First-principles data

formula	system	theory	nearest nonbonded approach of adsorbate N to surface S [angstrom]	largest adsorption-induced change in F-N bond length [angstrom]
NF₃ on freestanding 1L-MoS₂	0.72 intact molecules per nm²	r2SCAN+rVV10	3.30	0.001